Calculations on Nb3TaSi3Ge in Pm, monoclinic (uniaxial strain ε = +1.2% along [001]) with r²SCAN yield a theoretical VBM–CBM gap of 0.00 eV.